compound, case, method, remark, transition-state energy relative to the gas-phase reactant [eV]
reaction Ru(CH2CHCHCH2)(PhEt)* → Ru(cyclo[C(CH2CH2)CHCHCHCHCH])(CH2CHCHCH2)* + H* on Ru(10-15) precovered with 11.8 H per nm², "1.69 nm² cell, PhEt: ethylbenzene", r2SCAN+rVV10//rev-vdW-DF2, the same calculation in rev-vdW-DF2 missed its lab check on clean surfaces' barriers, -2.39
SiH(CH3)3* → Si(CH3)3* + H* on Mo(110) precovered with 5.3 I/nm², surface cell area 1.12 nm², optB88-vdW//rev-vdW-DF2, the same calculation in rev-vdW-DF2 missed its lab check on clean surfaces' barriers; any barrier to entering the layer is left out, 0.31